Computed values

Crystal & Symmetry & Theory & Remark & Energy of formation [eV/atom] \\
\hline
tetragonal GeSc₂Te₄ & No. 119 & r2SCAN+SOC & doubtful: it includes the strain energy of another functional's geometry & -0.93 \\
hexagonal AlZn₂Pt & No. 194 & HSE06 & doubtful: it includes the strain energy of another functional's geometry & -0.65 \\
Pt2B & P4/mmm & MS-B86bl & - & -0.14 \\
monoclinic HgCd₅S₃Te₃ & No. 8 & r2SCAN & - & -0.57 \\
trigonal Pb₃Mg₃Se₅Te & No. 156 & PET-OMat-S+D3(BJ) (machine-learned potential) & - & -0.70 \\
rhombohedral PbVO₂ & No. 166 & PBEsol & - & -1.64 \\
orthorhombic GaCuHf & No. 62 & r2SCAN & - & -0.44 \\
ZrNiSi2 & Cmcm & MACE-MPA-0 (machine-learned potential) & - & -0.75 \\
cubic InSr & No. 221 & PET-OMAD-S (machine-learned potential) & - & -0.45 \\
tetragonal MgSiBi₂ & No. 123 & optB88-vdW & - & 0.28 \\
trigonal B₂Al₄N₅As & No. 156 & PET-OMat-S (machine-learned potential) & - & -0.78 \\
rhombohedral barium bismuthate & - & MACE-MPA-0 (machine-learned potential) & - & -1.98 \\
hexagonal BiIn₂Ni₃ & No. 194 & OFR2 & doubtful: it includes the strain energy of another functional's geometry & -0.12 \\
trigonal ordered PtS₁.₅Te₀.₅ & No. 156 & r2SCAN+D3(BJ) & - & -0.43 \\
monoclinic Ni₃PtGe₄ & No. 6 & BLYP & - & -0.23 \\
Ag3BiSe4 & I-42m & HSE06 & doubtful: it includes the strain energy of another functional's geometry & -0.11 \\
trigonal ordered Ta₀.₅Nb₀.₅Co₂ & No. 164 & r2SCAN & - & -0.10 \\
C5Cl2BrI2N & P21/c & LDA & - & 0.02 \\
tetragonal Sn₈La₂SrBa₅ & No. 139 & r2SCAN & - & -0.71 \\
tetragonal CdZnRb₂As₂ & No. 115 & r2SCAN & - & -0.51 \\
trigonal CdB₂C₈N₈ & No. 164 & LDA & doubtful: it includes the strain energy of another functional's geometry & 0.34 \\
tetragonal Tl₅Zr₄Sc & No. 123 & PBEsol & - & -0.22 \\
trigonal InCdCsCl₆ & No. 149 & PBEsol & - & -1.39 \\
orthorhombic PtSSe & No. 24 & PET-OMAD-S (machine-learned potential) & - & 0.07 \\